Computed values

Task: estimate the PET-MAD-S 1.6 (machine-learned potential) result for Sn2Pb3Si3 (space group R3m) (-2% biaxial strain in the (0001) plane).
Answer: energy relative to the unstrained cell 7.037 meV/atom and mean in-plane stress, positive in tension -1.855 GPa

Task: estimate the PBEsol result for Zr2WSiO8 (space group R3m) (+0.75% uniaxial strain along [0001]).
Answer: energy relative to the unstrained cell 0.272 meV/atom and uniaxial stress, positive in tension 0.494 GPa

Q: What does MEAM (force field) give for Fe2Co3Ni3 (space group P-4m2) (+1.5% biaxial strain in the (001) plane)?
A: The energy relative to the unstrained cell is 3.901 meV/atom and the mean in-plane stress, positive in tension is 3.570 GPa.

Q: What does MACE-MPA-0 (machine-learned potential) give for CoAu2AgSn4 (space group P2/m) (-0.5% uniaxial strain along [010])?
A: The energy relative to the unstrained cell is 0.095 meV/atom and the uniaxial stress, positive in tension is -0.279 GPa.

Q: What does PET-MAD-S 1.6 (machine-learned potential) give for HfZrAs2P2 (space group Pm) (+1.2% uniaxial strain along [100])?
A: The energy relative to the unstrained cell is 1.269 meV/atom and the uniaxial stress, positive in tension is 1.902 GPa.

Q: What does rev-vdW-DF2 give for Ta3Nb3Br16 (space group Cm) (-0.5% biaxial strain in the (001) plane)?
A: The energy relative to the unstrained cell is 0.537 meV/atom and the mean in-plane stress, positive in tension is -0.668 GPa.

Task: estimate the PET-OMat-S (machine-learned potential) result for Si7C3Ge4 (space group R3m) (-2% biaxial strain in the (0001) plane).
Answer: energy relative to the unstrained cell 5.553 meV/atom and mean in-plane stress, positive in tension -2.659 GPa

Q: What does MACE-MPA-0 (machine-learned potential) give for Ba2LaCu2TlO7 (space group Pmm2) (-0.5% uniaxial strain along [001])?
A: The energy relative to the unstrained cell is 0.153 meV/atom and the uniaxial stress, positive in tension is -0.632 GPa.